Simulation summary

Q: What does WC give for the (11-20) face of NiCoSi4 (space group R-3m) (7.5 Å thick layer)?
A: The mean density of states in a window of roughly ±0.2 eV centred on EF is 0.389 states/eV per atom.

Q: What does GGA-PBE give for IrPtGe2 (space group Pmn21)?
A: The mean density of states in a window of roughly ±0.2 eV centred on EF is 0.142 states/eV per atom.